Relaxed structures from a DFT study of the aqueous oxidation of the Ge-Si bond of Ge(OH)3-SiH3 (a cluster model of SiGe) by ClO⁻; 3 further explicit waters, multistep oxidation

They can include metastable forms and fragments. Learned potentials proposed many of the starting structures.

The reactants' complex (1 Cl, 1 Ge, 12 H, 7 O and 1 Si atoms, charge -1, singlet), relaxed in B3LYP-D4 in a continuum of water:
22
pbc="F F F"
O 0.256 0.203 -2.511
Ge -0.136 -0.525 -0.923
O -1.1 -1.95 -1.399
O -1.262 0.679 -0.15
Si 1.755 -0.922 0.5
O -1.932 -3.012 0.833
Cl -0.571 -3.795 1.497
O 0.147 2.979 0.221
O -2.24 -0.677 2.006
O 1.731 2.466 -1.96
H 0.829 1.002 -2.393
H -1.443 -2.417 -0.565
H -1.638 0.286 0.683
H 1.299 -0.934 1.909
H 2.397 -2.208 0.141
H 2.708 0.196 0.287
H -0.436 3.742 0.09
H -0.441 2.183 0.141
H -2.106 -1.598 1.611
H -1.635 -0.63 2.761
H 1.211 2.716 -1.155
H 2.606 2.217 -1.626

The products' complex (1 Cl, 1 Ge, 12 H, 7 O and 1 Si atoms, charge -1, singlet), relaxed in B3LYP-D4 in a continuum of water:
22
pbc="F F F"
O -1.044 -0.128 -2.005
Ge -1.25 -0.252 -0.247
O -2.941 -0.686 0.009
O -0.295 -1.556 0.473
Si -3.779 -1.962 0.636
O -1.045 1.309 0.565
Cl 1.903 0.629 -2.688
O 2.77 0.958 1.677
O 2.306 -1.148 -0.071
O 1.345 2.401 -0.189
H -0.115 0.109 -2.257
H -0.199 1.755 0.303
H 0.682 -1.444 0.289
H -3.453 -3.213 -0.093
H -5.219 -1.655 0.482
H -3.458 -2.144 2.074
H 3.693 1.248 1.725
H 2.332 1.597 1.068
H 2.555 -0.454 0.585
H 2.251 -0.66 -0.923
H 1.406 3.351 -0.372
H 1.557 1.945 -1.042

An intermediate (1 Cl, 1 Ge, 12 H, 7 O and 1 Si atoms, charge -1, singlet), relaxed in B3LYP-D4 in a continuum of water:
22
pbc="F F F"
O 0.209 0.405 -2.528
Ge -0.375 -0.525 -1.094
O -1.416 -1.704 -2.013
O -1.558 0.682 -0.369
Si 1.36 -1.337 0.469
O -0.191 -2.283 0.983
Cl 0.018 -3.512 2.207
O -0.19 2.979 0.193
O -2.175 -0.636 2.036
O 1.994 2.218 -1.317
H 0.869 1.077 -2.242
H -1.633 -2.469 -1.457
H -1.875 0.346 0.501
H 1.54 -0.798 1.849
H 2.107 -2.59 0.165
H 2.351 -0.369 -0.205
H -0.659 3.726 -0.206
H -0.749 2.184 -0.008
H -1.466 -1.266 1.77
H -1.82 -0.174 2.811
H 1.263 2.553 -0.74
H 2.393 1.494 -0.805
